DFT results

Compound & Space group & Case & Method & Remark & Result \\
\hline
reaction RhCp(CO)2* → Rh(cyclo[CCHCHCHCH])(CO)2* + H* on Rh(211) precovered with 1.7 (Cp) per nm² & - & simulation cell of 1.78 nm² in the surface plane & harmonic transition-state theory on optB88-vdW//rev-vdW-DF2 & the same calculation in rev-vdW-DF2 missed its lab check on clean surfaces' barriers; the layer rearranges into a higher form than its reference, and a lower one may exist; an adsorbate's ring lies on the surface, and has nearly left its metal; the search may have missed a lower arrangement of the layer; the barrier may be too low, as DFT didn't follow the whole path; DFT didn't follow the whole path; the saddle is mainly another motion than the bond's breaking; may be too fast, as any rise to the separated fragments isn't counted & log₁₀ of the forward rate constant k_f (s⁻¹) at 200 °C 7.0; log₁₀ of the forward rate constant k_f (s⁻¹) at 300 °C 8.2; log₁₀ of the forward rate constant k_f (s⁻¹) at 400 °C 9.0 \\
gas-phase ion-pair formation e⁻ + RuH(iPr-amd)(CO)2 → RuH(iPr-amd)(CO)⁻ + CO⁺ + e⁻ & - & iPr-amd: N,N'-diisopropylacetamidinato & r²SCAN-D4//ωB97X-D3(BJ) & not checked against measurements & thermodynamic threshold (T = 0 K) 14.88 eV \\
amorphous Ga-Zn-O with Ga:Zn = 1:1 & - & Zn atom (with a share of the trapped electrons; neighbours O at 1.93 and 2.16 Å; nearest metal Zn at 2.41 Å; 1.53 Å from the defect) at an O vacancy with one H 2.2 Å away (charge -1; as H on metal; the missing O was bonded to 1 Ga and 3 Zn; the metals nearest to the vacant site are Zn at 1.5 Å, Zn at 1.9 Å, Zn at 2.1 Å, Ga at 2.3 Å and Ga at 3.4 Å) & r2SCAN meta-GGA & a learned potential made the glass; the structure isn't a minimum in HSE06; metals trap two of the electrons & number of s electrons gained within the atom's sphere on introducing the defect 0.18 \\
Ti & P6₃/mmc, No. 194 & diffusion of interstitial Ar, transport along [001], the axis of lowest mobility & PBEsol + harmonic transition-state theory on rescaled r²SCAN geometries and vibrations & not checked against measurements; most of the impurity would be trapped at vacancies, so a measured diffusivity would be lower & log10 of the diffusion coefficient in m²/s at 100 °C -19.2; log10 of the diffusion coefficient in m²/s at 400 °C -13.2; log10 of the diffusion coefficient in m²/s at 800 °C -10.5; Arrhenius activation energy E_a of diffusion at 400 °C 1.00 eV; log10 of the diffusion pre-exponential factor D_0 (m²/s) at 400 °C -5.8 \\
C-type Y₂O₃ & - & N-vacancy pair (N(O)–V(O)), charge 0, spin 1/2, about C1 symmetry, nucleus: Y with 5 O at 2.22 to 2.30 Å, with the most spin & PBEsol on HSE06 geometries & hardly checked against measurements for such a metal; the orbital term is left out, and may be large; the isotropic part lacks core polarization & A_iso(⁸⁹Y) -72.8 MHz; axial component b of the ⁸⁹Y hyperfine tensor (where A∥ = a + 2b) -6.21 MHz \\
OsSi & Pm-3m, No. 221 & free-standing 1.1 nm thick (111) film, 13 atomic planes, both outermost planes Si, [10-1] transport at 300 K, from projections onto atom-centered spheres & r2SCAN meta-GGA & - & relative contribution of atomic layer 1 from the top (silicon) to the ballistic conductance 2.9 %; relative contribution of atomic layer 2 from the top (osmium) to the ballistic conductance 18.4 %; relative contribution of atomic layer 3 from the top (silicon) to the ballistic conductance 2.7 %; relative contribution of atomic layer 4 from the top (osmium) to the ballistic conductance 11.9 %; relative contribution of atomic layer 5 from the top (silicon) to the ballistic conductance 2.3 %; relative contribution of atomic layer 6 from the top (osmium) to the ballistic conductance 10.1 % \\
second transition state for cleavage of the Si-N bond in the silicon nitride cluster model Si(OH)₃-NHSiH₃ by aqueous OH⁻ & - & 1 further explicit water, etchant at 1 mol/L, associative path; at this point: H transfer & ωB97M-V/SMD//B3LYP-D4 & - & Wiberg bond index of the Si–N bond to the leaving group 0.46; net atomic charge of the silicon centre from intrinsic atomic orbitals 1.84 e; IAO atomic charge on the departing N atom -1.04 e \\
tetragonal SrTiO₃ & I4/mcm, No. 140 & Os on the Ti site, spin state with total moment 3 μB for defect charge +1 and 2 μB for defect charge 0 & DD-r²SCAN & the carrier changes its orbital on the way; depends on the cell's size; may include a distortion of the host itself; from an extrapolated curve; such barriers missed their lab check, and real ones can be far lower & classical thermal barrier for electron capture from the 1D configuration-coordinate model, starting charge state +1 0.00 eV \\
a free-standing (112) film of 8 cation layers cut from tetragonal (P42/nmc) Hf0.5Zr0.5O2 & - & indexed on a 3.6 × 3.6 × 5.2 Å cell, Hf and Zr in alternate planes, with 1 × (O replaced by 2 Cl) on each face per 37 Å² cell & PBEsol on r²SCAN+rVV10 geometries & not checked against measurements; it may have no barrier to the lower form; rough, as the bare film leaves this phase; only metastable & reaction energy relative to the bare film per O replaced by 2 Cl, consuming HCl and releasing H₂O (negative if favorable) -2.083 eV \\
anatase-phase TiO₂/SnO₂ superlattice with (100) interfaces & - & alternating 2 and 1 cation planes, zero stress & DFT (PBEsol) & not checked against measurements & energy relative to 0.667 anatase TiO2 + 0.333 rutile SnO2 158.5 meV per formula unit \\
reaction H2* + Cl* → HCl* + H* on Si-terminated PtSi(011) (axes b < a < c) precovered with 6.3 Cl per nm² & - & simulation cell of 1.58 nm² in the surface plane & harmonic transition-state theory on r²SCAN+rVV10//rev-vdW-DF2 & the same calculation in rev-vdW-DF2 missed its lab check on clean surfaces' barriers; the layer rearranges into a higher form than its reference, and a lower one may exist & log₁₀(k_1/s⁻¹), forward step, per site with θ = 1 for each adsorbed reactant, T = 200 °C 2.5; log₁₀(k_1/s⁻¹), forward step, per site with θ = 1 for each adsorbed reactant, T = 300 °C 3.6; log₁₀(k_1/s⁻¹), forward step, per site with θ = 1 for each adsorbed reactant, T = 400 °C 4.3 \\
wurtzite AlN & P63mc & Ta on Al's site, charge -1, spin 3/2, about Cs symmetry, nucleus: Al with 4 N at 1.85 to 1.91 Å, 5.25 Å from the atom with the most spin & PBEsol on HSE06 geometries & sensitive to the k-mesh; the sign means little, as η is near 1 & ²⁷Al quadrupolar coupling constant 2.58 MHz \\